formula, space group, system, theory, remark, principal component of A(⁹³Nb) with the smallest absolute value [MHz], ⁹³Nb principal hyperfine coupling constant of intermediate magnitude [MHz], largest-magnitude principal value of the ⁹³Nb hyperfine tensor [MHz], core contribution to the ⁹³Nb Fermi contact term [MHz]
baddeleyite-type HfO2, -, "pair made of a F substitutional on O and a Nb substitutional on Hf, charge +1, spin 1/2, on the O site with 3 Hf at a mean 2.08 Å, about C1 symmetry, nucleus: Nb with 6 O at 1.99 to 2.21 Å and 1 F at 2.22 Å, part of the defect and with the most spin", DFT-HSE06, "transition-metal guests' couplings missed their lab check; much of the isotropic part may be the PAW potential's error; the PAW potential put a test molecule's isotropic part far off; the orbital term is left out, and may be large", -152, -197, -503, -50.9
diamond-cubic Ge, Fd-3m, "Nb on Ge's site, at the measured lattice, charge -1, spin 1, about Td symmetry, nucleus: Nb with 4 Ge at 2.53 Å, part of the defect and with the most spin", DFT-HSE06, "transition-metal guests' couplings missed their lab check; much of the isotropic part may be the PAW potential's error; the PAW potential put a test molecule's isotropic part far off; the orbital term is left out, and may be large", -48.6, -48.6, -48.6, -32.1